crystal & symmetry & functional & remark & result \\
\hline
In5Ge & Cmmm & r²SCAN & - & L* value 95; a* coordinate in CIELAB color space 0.00; CIELAB b* 0.00; CIELAB chroma 0.00 \\
AcMg$_4$In$_2$ & R-3m, #166 & r²SCAN & - & L* value 84; a* coordinate in CIELAB color space 0.00; CIELAB b* -2; CIELAB chroma 2 \\
CoRh$_2$ & P4/nmm, #129 & r²SCAN & - & interband imaginary permittivity ε″ at 0.5 eV 188; interband imaginary permittivity ε″ at 0.75 eV 105; interband imaginary permittivity ε″ at 1 eV 70; interband imaginary permittivity ε″ at 1.25 eV 56; interband imaginary permittivity ε″ at 1.5 eV 44; interband imaginary permittivity ε″ at 2 eV 29 \\
Nb$_4$Rh$_5$As$_5$ & I-4, #82 & r²SCAN & - & average volume per atom 18.4 Å³/atom \\
LaMgAl & P-62m, #189 & r²SCAN & - & bulk resistivity times mean free path along the axis where the product is largest 104 ×10⁻¹⁶ Ω m² \\
Rh4IrAl5 & P4/mmm & r²SCAN & - & average Bader volume of Rh 21.3 Å³; average Bader volume of Ir 23.2 Å³; average Bader volume of Al 4.8 Å³ \\
Mg2Rh4InGe & P4/mmm & r²SCAN & - & reflectance (λ = 450 nm) 46 %; reflectance (λ = 550 nm) 53 %; reflectance (λ = 633 nm) 52 %; reflectance (λ = 650 nm) 52 % \\
IrPd$_2$Zn$_4$ & I4/mmm, #139 & r²SCAN & - & B$_0$ 153 GPa \\
tantalum pentabromide & C2/m, #12 & r2SCAN+rVV10 & - & conduction-band effective mass 6.50 mₑ \\
Co2PdTa4Se12 & C2/m & r2SCAN+rVV10 & - & N(E$_F$) including spin-orbit coupling 0.06 per eV per atom \\
CoSn$_3$(PO$_4$)$_4$ & Pm, #6 & r2SCAN+U & - & magnetic moment 0.00 μB/atom \\
YRh$_4$CuGa$_2$ & P4/mmm, #123 & r²SCAN & - & distance between the nearest rhodium and copper atoms 2.59 Å; distance between the nearest rhodium and gallium atoms 2.59 Å; distance between the nearest yttrium and rhodium atoms 2.76 Å \\
Y$_3$Pt$_5$ & Cmmm, #65 & r²SCAN & - & ħω_p (intraband, unscreened) 4.27 eV; unscreened plasma energy (minimum over polarisation directions) 3.94 eV; lowest bulk plasmon energy 12.53 eV; −ε′/ε″ (633 nm) 0.31; opaque-surface solar absorptance α$_{sol}$ 41 %; light transmittance τ$_v$ of a 10 nm layer 26 % \\
tin(II) telluride & P6$_3$/mmc, #194 & r2SCAN+rVV10 & - & principal component of the electric field gradient at the tin site -0.79 ×10²¹ V/m²; η$_Q$(Sn) 0.00; principal component of the electric field gradient at the tellurium site 9.25 ×10²¹ V/m²; η$_Q$(Te) 0.00 \\
Sc3Ru3SiSb2 & P-62m & r²SCAN & - & 3d orbital population per Sc atom (occupied states) 1.9; E$_F$-referenced center of mass of the occupied Sc 3d partial DOS -2.46 eV; 4d orbital population per Ru atom (occupied states) 7.5; E$_F$-referenced center of mass of the occupied Ru 4d partial DOS -2.36 eV; 3p orbital population per Si atom (occupied states) 2.8; E$_F$-referenced center of mass of the occupied Si 3p partial DOS -3.99 eV \\
ordered CdTe$_{0.5}$Se$_{0.5}$ & R3m, #160 & r2SCAN+rVV10 & - & heat of formation -0.60 eV/atom \\
ordered SrTa$_{0.5}$Nb$_{0.5}$O$_3$ & Fm-3m, #225 & r²SCAN & - & N(E$_F$) including spin-orbit coupling 0.24 per eV per atom \\
Eu$_5$Sn$_2$As$_6$ & Pbam, #55 & r2SCAN+rVV10 & - & interband imaginary permittivity ε″ at 0.5 eV 18; interband imaginary permittivity ε″ at 0.75 eV 17; interband imaginary permittivity ε″ at 1 eV 10; interband imaginary permittivity ε″ at 1.25 eV 7.0; interband imaginary permittivity ε″ at 1.5 eV 5.4; interband imaginary permittivity ε″ at 2 eV 7.8 \\
NdY$_3$S$_6$ & P2$_1$/m, #11 & r²SCAN & 4f levels left out & calculated E$_g$ (direct) 1.38 eV \\
CaGd$_2$B$_{10}$O$_{19}$ & C2, #5 & r²SCAN & - & Gd local moment 6.83 μ_B \\
RbSrScF$_6$ & Imma, #74 & r2SCAN shifted to the HSE06 gap & - & refractive index at 589 nm for light polarized along a 1.42; n$_b$(589 nm) 1.45; index of refraction for c-polarized light (589 nm) 1.45 \\
LaFe$_2$B$_6$ & Immm, #71 & r²SCAN & - & average net Bader charge per La atom 1.51 e; average net Bader charge per Fe atom 0.56 e; average net Bader charge per B atom -0.44 e \\
Gd3Mg3PtGe2 & P-62m & r²SCAN & - & 4s orbital population per Ge atom (occupied states) 1.4; E$_F$-referenced center of mass of the occupied Ge 4s partial DOS -8.44 eV; 4p orbital population per Ge atom (occupied states) 3.5; E$_F$-referenced center of mass of the occupied Ge 4p partial DOS -2.11 eV \\
Ca$_2$PdSn & Amm2, #38 & r²SCAN & metallic, and in good metals electrons carry most of the heat & K/μ 3.30; longitudinal speed of sound 3.47 km s⁻¹; transverse elastic wave velocity v$_t$ 1.61 km s⁻¹; average acoustic velocity 1.82 km s⁻¹; Debye temperature 179 K; glass limit of κ$_{lat}$ 0.41 W/m·K \\
Ca2AuO2Cl & R-3m & r2SCAN + spin-orbit coupling & - & r2SCAN+SOC band gap 3.06 eV \\
PtScF6 & P-1 & r²SCAN & - & maximum spin moment within an atomic sphere 0.55 μ_B \\
Ca(NH$_3$)(H$_5$BN)$_2$ & P2$_1$/c, #14 & r2SCAN + spin-orbit coupling & - & spin-orbit-induced spin splitting in the valence band 0.00 meV; valence-band spin-splitting strength α$_v$ 0.00 eV Å; conduction-band spin splitting Δ$_c$ 0.00 meV; spin-splitting strength α in the conduction band 0.00 eV Å \\
CaP3 & C2/m & r²SCAN & - & heat of formation -0.74 eV/atom \\
KCaInCl4 & I4mm & HSE & - & calculated E$_g$ (direct) 4.38 eV; calculated fundamental gap including spin–orbit effects 4.34 eV \\
Ca$_2$AuP & P2$_1$/m, #11 & r²SCAN & - & average volume per atom 23.6 Å³/atom \\
BaAuZnGe$_2$ & I-4m2, #119 & r²SCAN & - & average net Bader charge per Ba atom 1.26 e; average net Bader charge per Au atom -0.75 e; average net Bader charge per Zn atom 0.23 e; average net Bader charge per Ge atom -0.37 e \\
Fr$_4$Mg$_3$H$_{10}$ & Cmce, #64 & r²SCAN & - & distance between the nearest magnesium and hydrogen atoms 1.89 Å; distance between the nearest francium and hydrogen atoms 3.08 Å \\